DFT results

MnNiCr₂O₆ (space group R3) by DFT-r2SCAN -> net magnetization 1.10 μ_B/atom
FeRuCo₆Si₈ (space group R3) by DFT-PBE -> net magnetization 0.10 μ_B/atom